Computed values

K3NaMgCl6 in R-3c by r2SCAN+rVV10 => electron occupation of the 3p subshell per potassium atom 6.0, occupied K 3p band center relative to the valence band maximum -11.01 eV, electron occupation of the 3p subshell per chlorine atom 5.8, occupied Cl 3p band center relative to the valence band maximum -0.93 eV
FeNiGaAl in Pmmm by DFT-r2SCAN => mean atoms-in-molecules (AIM) charge on Fe -0.81 e, mean atoms-in-molecules (AIM) charge on Ni -1.00 e, mean atoms-in-molecules (AIM) charge on Ga 0.07 e, mean atoms-in-molecules (AIM) charge on Al 1.75 e
triclinic Li₃AlMo₂O₆(AsO₄)₂ in P1̄, #2 by DFT-r2SCAN => electron occupation of the 3p subshell per aluminum atom 0.7, occupied Al 3p band center relative to the valence band maximum -4.24 eV, electron occupation of the 4d subshell per molybdenum atom 3.4, occupied Mo 4d band center relative to the valence band maximum -4.07 eV, electron occupation of the 4s subshell per arsenic atom 0.5, occupied As 4s band center relative to the valence band maximum -8.33 eV
orthorhombic Ni₅Al₆ in Immm, #71 by DFT-r2SCAN => modulus of elasticity in shear 83.3 GPa, modulus of elasticity 213 GPa, Poisson ratio (ν) 0.28, density 5.50 g/cm3, B 158 GPa, AU 0.70